Simulation summary

Formula & Case & Method & Remark & Isotropic ⁹¹Zr HFCC [MHz] \\
\hline
monoclinic zirconia & zirconium monovacancy, charge -3, spin 1/2, about C1 symmetry, nucleus: Zr with 7 O at 2.04 to 2.29 Å, 2.06 Å from the atom with the most spin & r²SCAN on HSE06 geometries & this charge is never the stable one; the isotropic part is numerically unsure by about 3 MHz; the isotropic part lacks core polarization; in a test radical the isotropic part was over 25% off the all-electron value & 9.95 \\